According to LDA+U, InMnVBr6 (P312) has a calculated band-gap energy of 0.0 eV.